{"formula": "La/InAs(001)", "xc": "r2SCAN with HSE06 band edges", "remark": "this method failed a lab check: a barrier's change between two contacts on one III–V crystal; this method failed a lab check: a barrier's change between two nitrides or other such compounds on Si or Ge", "barrier height ΦBn [eV]": -0.83, "barrier height ΦBp [eV]": 1.08}
{"formula": "V2GaC(0001) [P63/mmc] on a LaYO3(110) [Pnma] substrate", "xc": "r2SCAN+rVV10 with HSE06 band edges", "remark": "this method failed a lab check: a barrier's change between two metals on one substrate", "barrier height ΦBn [eV]": 1.99, "barrier height ΦBp [eV]": 4.36}